Simulation summary

Compound & Symmetry & Functional & Formation energy per atom [eV atom⁻¹] \\
\hline
Na4Ti5O12 & P-3 & r2SCAN+rVV10 & -3.03 \\
triclinic TiZn$_{12}$Si$_{5}$O$_{24}$ & P1, triclinic & r2SCANh & -2.31 \\